Compound & Symmetry & Case & Functional & Remark & Result \\
\hline
wurtzite GaN & P63mc & vacancy of Ga next to interstitial H, net spin 2 μB at charge 0 and 1 μB at charge -1 & r²SCAN & the spin is unsure; such values missed their lab check & 0 K emission peak width (FWHM) for capture of a CBM electron by the 0 charge state 0.30 eV; free-to-bound emission linewidth at 0 K (hole capture in charge state -1) 0.32 eV \\
monoclinic hafnium oxide & P21/c & Ta_{i} center, overall spin moment 0 μB when the defect charge is +3, 1 μB when it is +2 & r²SCAN & the spin is unsure; a lower electronic state was found; the host also self-traps holes; such values missed their lab check & free-to-bound emission linewidth at 0 K (hole capture in charge state +2) 0.46 eV \\
4H-silicon carbide & - & Mg_{Si}-V_{C} pair, at the h site of C and the k site of Si, spin moment 0 μB in charge state 0 and 1 μB in charge state -1 & r²SCAN & such values missed their lab check & free-to-bound emission linewidth at 0 K (hole capture in charge state -1) 0.37 eV \\
beta-silicon nitride & - & Fe_{i} center, μ_tot(q = 0) = 2 μB, μ_tot(q = -1) = 3 μB, q = 0 in a metastable atomic configuration & DD-r2SCAN & a lower electronic state was found; such values missed their lab check & 0 K emission peak width (FWHM) for capture of a CBM electron by the 0 charge state 0.40 eV; free-to-bound emission linewidth at 0 K (hole capture in charge state -1) 0.46 eV \\
diamond cubic Si & Fd-3m & C on Si's site next to a vacancy of Si, net spin 1 μB at charge -1 and 0 μB at charge -2 & HSE & the spin is unsure; such values missed their lab check & free-to-bound emission linewidth at 0 K (hole capture in charge state -2) 0.07 eV \\